A (10-11)-oriented surface of NiSn [P6/mmm, no. 191] (d_slab = 11.4 Å) was studied in r2SCAN, where its average nearest-neighbor distance equals 2.521 Å, its z_max − z_min of the slab's atomic positions equals 11.51 Å and its minimum distance between any two atoms equals 2.464 Å.
Within HSE06, a (11-20)-oriented surface of LaCu2InO4 [P-3m1, no. 164] (d_slab = 3.6 Å) is found to have an average nearest-neighbor distance of 1.885 Å, a z_max − z_min of the slab's atomic positions of 1.980 Å and a minimum distance between any two atoms of 1.788 Å.
Within r2SCAN, a (101)-oriented surface of TiAu2 [I4/mmm, no. 139] (d_slab = 9.5 Å) is found to have an average nearest-neighbor distance of 2.728 Å, a z_max − z_min of the slab's atomic positions of 8.488 Å and a minimum distance between any two atoms of 2.660 Å.
Within HSE06, a (010)-oriented surface of Rb2CaZn2Se4 [C2/m, no. 12] (d_slab = 8.2 Å) is found to have an average nearest-neighbor distance of 2.650 Å, a z_max − z_min of the slab's atomic positions of 6.699 Å and a minimum distance between any two atoms of 2.271 Å.